Computed values

Calculations on Ir(CH3CH(CH2)CH3)F5 on Al/Ir-terminated IrAl(110) with rev-vdW-DF2 (remark: a bond is so stretched that an adsorbate may be little more than its pieces; some starts fell apart, so it may be short-lived) yield a minimum Ir(ads)-Ir(surf) bond distance of 2.81 Å, a nearest surface Al distance from adsorbate F of 1.74 Å, a d(Ir–C) in the adsorbate of 2.04 Å, a C–C bond length in the adsorbate of 1.53 Å, a d(C–H) in the adsorbate of 1.15 Å and a longest intra-adsorbate Ir-F bond length of 2.34 Å.
With rev-vdW-DF2, we obtain for surface-bound Ir(CH3C(O)CC(CH3)O)(C2H4)2 on iridium (111) (remark: some starts fell apart, so it may be short-lived) a minimum Ir(ads)-Ir(surf) bond distance of 2.66 Å, a nearest surface Ir distance from adsorbate C of 2.07 Å, a nearest surface Ir distance from adsorbate O of 2.10 Å, a longest intra-adsorbate Ir-C bond length of 2.17 Å, a maximum C-C bond length within the adsorbate of 1.52 Å and a d(Ir–O) in the adsorbate of 2.32 Å.